{"compound": "bare Mo(110) vs. a-SiO2 (4.1 OH/nm²)", "system": "initial uptake of Mo(CO)6 after the inhibitor ethanol (100 Pa; a full layer wherever it stays), precursor at 10 Pa", "method": "transition-state theory on optB88-vdW//r²SCAN+rVV10 (no better than guessing on published processes)", "remark": "r2SCAN+rVV10 missed its lab check on sticking probabilities; first steps on ideal surfaces, not a film's selectivity; one patch of a glass that a learned potential made; the slab has a lower form; this approach missed its lab check on selectivity; uptake on Mo(110) is rough", "log10 of the uptake rate on Mo(110) over that on SiO2 (150 °C)": -18.6, "log10 of the uptake rate on Mo(110) over that on SiO2 (250 °C)": -15.6, "log10 of the uptake rate on Mo(110) over that on SiO2 (350 °C)": -13.5}